Crystal	Case	Theory	Remark	Result
amorphous In-Ga oxide (In:Ga = 1:1)	O atom (bonded to 1 In and 2 Ga; 3.99 Å from the defect) at an O vacancy (charge 0; the missing O was bonded to 3 In; nearest metals In at 1.8 Å, In at 2.0 Å, In at 2.0 Å, Ga at 3.2 Å and In at 3.6 Å)	LAK on r2SCAN geometries	such values missed their lab check; a learned potential made the glass	quadrupole coupling C_Q of ¹⁷O 5.85 MHz
a-Al₂O₃ with OH coverage of 7.2 nm⁻²	C atom (bonded to 2 F, and to O and Al of the surface) of intact adsorbed CF2, 0.90 nm⁻² coverage	HSE06 ΔSCF on r2SCAN+rVV10 geometries	its lab check passed, but had no case like this; one small patch, and a learned potential made the glass; the surface is metastable, as it has a lower form; at best metastable, as a reacted form is lower; a bond of the surface opens	core-level C 1s binding energy (from the vacuum level of the adsorbate-free surface, calibrated to one measured line) 294.49 eV
interstitial H in amorphous In-Ga oxide (In:Ga = 1:5)	charge -1, with H bonded to Ga at 1.89 Å, In at 1.94 Å, and 2.46 Å from the nearest O	DFT-r2SCAN	a learned potential made the glass; this method's wavenumbers just missed their lab check	highest harmonic wavenumber of H 1125 cm-1; Bader charge of H -0.46 e
Si(111), with one H on each top Si atom	etch step (*Si)Si(OH)3 + H2O(g) + H2O(g) → *SiH + H2O(g) + Si(OH)4(g) (H2O breaking the last Si-Si back bond, with a second H2O as the proton's relay; once the site has reacted with 2 H2O), 1.15 nm² cell	r2SCAN+rVV10	may include the relief of strain in an etched pit	length of the new Si-H bond in the product 1.47 Å